crystal, space group, system, theory, N↑ − N↓ summed over all Cl atoms [electrons], N↑ − N↓ summed over all F atoms [electrons], N↑ − N↓ summed over all O atoms [electrons], N↑ − N↓ summed over all Zr atoms [electrons]
monoclinic ZrO2, P21/c, "Cl on O's site next to interstitial F, charge -1, spin 1/2, on the O site with 3 Zr at a mean 2.09 Å, about C1 symmetry", r2SCAN on HSE06 geometries, 0.01, 0.01, 0.26, 0.71